Simulation summary

Formula  Space group  Case  Theory  Result
Te4O11F2  C2/c  -  r2SCAN meta-GGA  elastic shear modulus 93 GPa; E 225 GPa
sodium thallium sulfide NaTlS  P21/m  -  r2SCAN+rVV10  elastic shear modulus 15 GPa; E 37 GPa
thallium barium chloride TlBaCl5  C2/c  -  r2SCAN+rVV10  elastic shear modulus 6 GPa; E 17 GPa
Gd-Rh-Zn compound GdRh2Zn  Fm-3m  -  r2SCAN meta-GGA  elastic shear modulus 42 GPa
marcasite-type ruthenium diphosphide  -  -  DFT (PBE)  elastic shear modulus 139 GPa; E 335 GPa
TaV2N2  P63/mmc  -  r2SCAN meta-GGA  elastic shear modulus 151 GPa; E 370 GPa
Sr-Gd-Mg compound Sr2Gd3Mg4  I4/mmm  -  DFT (PBE)  elastic shear modulus 16 GPa; E 40 GPa
strontium nickel copper phosphide Sr2Ni3CuP4  P-4m2  spin polarization neglected  r2SCAN meta-GGA  elastic shear modulus 42 GPa; E 106 GPa
Rh2AsSe3  P21  -  r2SCAN+rVV10  elastic shear modulus 72 GPa; E 184 GPa
Y2CBr  P63/mmc  -  r2SCAN meta-GGA  elastic shear modulus 52 GPa; E 127 GPa
lanthanum nickel phosphide LaNiP  P63/mmc  -  r2SCAN meta-GGA  elastic shear modulus 52 GPa; E 135 GPa
BaPdIn2  Cmcm  -  r2SCAN meta-GGA  elastic shear modulus 22 GPa; E 56 GPa
CdCrO3(SO4)  P21  -  r2SCAN meta-GGA  elastic shear modulus 11.8 GPa; E 30 GPa
potassium thallium bromide KTlBr2  R-3m  -  r2SCAN+rVV10  elastic shear modulus 8 GPa; E 21 GPa
NbSiN3  P3m1  -  r2SCAN+rVV10  elastic shear modulus 59.5 GPa; E 150 GPa
sodium thallium rhodium fluoride NaTl2RhF6  Fm-3m  -  r2SCAN meta-GGA  elastic shear modulus 22.9 GPa; E 60 GPa
indium iridium sulfide InIrS  P21/c  -  r2SCAN meta-GGA  elastic shear modulus 62 GPa; E 157 GPa
Sc2AlSiB2C2  P3m1  -  r2SCAN meta-GGA  elastic shear modulus 144 GPa; E 339 GPa
Heusler Co2HfSn  Fm-3m  -  r2SCAN meta-GGA  elastic shear modulus 93 GPa; E 236 GPa
Ba-Cd-Bi compound BaCdBi2  I4/mmm  -  r2SCAN meta-GGA  elastic shear modulus 21 GPa; E 53 GPa
platinum tin sulfide PtSnS  Pca21  -  r2SCAN meta-GGA  elastic shear modulus 68 GPa; E 172 GPa
Ir-Zn compound IrZn3  P63/mmc  -  r2SCAN meta-GGA  elastic shear modulus 48 GPa; E 130 GPa
Cs-Pt-Bi compound CsPt3Bi3  P-3m1  -  r2SCAN+rVV10  elastic shear modulus 19.8 GPa; E 49.2 GPa
cesium silver thallium phosphide Cs2Ag3TlP2  R3m  -  r2SCAN+rVV10  elastic shear modulus 3.9 GPa; E 11.3 GPa
Fe-Be compound FeBe3  I4/mmm  -  r2SCAN meta-GGA  elastic shear modulus 145 GPa; E 317 GPa
BaSi2O2N2  Cmc21  -  r2SCAN+rVV10  elastic shear modulus 50 GPa; E 131 GPa
titanium rhenium boride Ti2ReB2  P4/mbm  -  r2SCAN meta-GGA  elastic shear modulus 203 GPa; E 485 GPa
layered hexagonal MgMoN2  -  -  r2SCAN meta-GGA  elastic shear modulus 188 GPa; E 453 GPa
PbU2O4Cl4  C2/m  -  r2SCAN+rVV10  elastic shear modulus 20 GPa; E 51 GPa
tetragonal tungsten bronze Ba3Ta5O15  -  -  r2SCAN meta-GGA  elastic shear modulus 108 GPa; E 273 GPa
trigonal potassium hexafluorogermanate  -  -  r2SCAN meta-GGA  elastic shear modulus 16 GPa; E 43 GPa
V-Ir compound V7Ir9  I4/mmm  -  DFT (PBE)  elastic shear modulus 136.4 GPa; E 353 GPa